At the r²SCAN level, F₇Li₂Ta (R3m, #160) shows a mass density of 3.39 g cm⁻³ and a decomposition energy (negative if stable) of 77 meV per atom. At the r²SCAN level, BiEuLi (Pnma, #62) shows an incompressibility of 33 GPa.